First-principles data

| formula | case | functional | r(B–O) for the bond made in the reaction [Å] | B-O Mayer bond order (bond formed by the reaction) |
|---|---|---|---|---|
| intermediate of the gas-phase ligand exchange Ru(acac)2(CO)2 + BH3 → RuH(acac)(CO)2 + BH2OC(CH3)(CHC(CH3)(O)) | singlet, with both the old and the new bonds; acac: acetylacetonate | ωB97X-D3(BJ) | 1.48 | 0.86 |